Calculated properties

Crystal, System, Functional, Remark, Bond dissociation energy D_0 [eV]
gas-phase dissociation SiMe2(tBu) → SiMe(tBu) + CH3, -, ωB97M-V//ωB97X-D3(BJ), not checked against measurements, 2.63
the gas-phase dissociation MoO2ClI → MoOClI + O, -, CCSD(T)//ωB97X-D3(BJ), not checked against measurements; some of this molecule's thresholds have a large triples correction, 6.14
gas-phase dissociation CuCl(SMe2) → Cu(SMe2) + Cl, -, CCSD(T)//ωB97X-D3(BJ), not checked against measurements, 5.08
the gas-phase dissociation ScMe2(OH) → ScMe2 + OH, -, r2SCAN-D4//ωB97X-D3(BJ), not checked against measurements, 5.36
gas-phase dissociation AlCl2(dmae) → AlCl2 + dmae, dmae: 2-dimethylaminoethoxo, ωB97M-V//ωB97X-D3(BJ), not checked against measurements, 6.20
gas-phase dissociation AlH3(NMe3) → AlH2(NMe3) + H, -, r2SCAN-D4//ωB97X-D3(BJ), not checked against measurements, 3.58
gas-phase dissociation SnMeI2 → SnMeI + I, -, CCSD(T)//ωB97X-D3(BJ), not checked against measurements, 1.34
loss of CO from RuCl(CO)3 to give RuCl(CO)2 in the gas phase, -, B2GP-PLYP-D3(BJ)//ωB97X-D3(BJ), not checked against measurements, 1.24
gas-phase dissociation GaF3(SMe2) → GaF3 + Me2S, -, ωB97M-V//ωB97X-D3(BJ), not checked against measurements, 1.32
gas-phase dissociation ZnMe(SiH3) → ZnMe + SiH3, -, r2SCAN-D4//ωB97X-D3(BJ), not checked against measurements, 2.82
the gas-phase dissociation HiPr-fmd → (CH3)2CHNHCHNC(CH3)2 + H, "parent molecule: N,N'-diisopropylformamidine", r2SCAN-D4//ωB97X-D3(BJ), not checked against measurements, 3.30
gas-phase dissociation Si(OH)(OtBu) → Si(OtBu) + OH, -, ωB97M-V//ωB97X-D3(BJ), not checked against measurements, 5.37
O atom loss from gaseous Mo(O)H to form MoH, -, PBE0-D3(BJ)//ωB97X-D3(BJ), not checked against measurements, 5.62
Br atom loss from gaseous SiClBr2I to form SiClBrI, -, r2SCAN-D4//ωB97X-D3(BJ), not checked against measurements, 3.64
the gas-phase dissociation C5Me5H → C10H15 (SMILES [CH2]C1=C(C)C(C)C(C)=C1C) + H, parent molecule: pentamethylcyclopentadiene, PBE0-D3(BJ)//ωB97X-D3(BJ), not checked against measurements, 3.45
the gas-phase dissociation MoO2Cl2(OH2) → MoOCl2(OH2) + O, -, B2GP-PLYP-D3(BJ)//ωB97X-D3(BJ), not checked against measurements, 6.02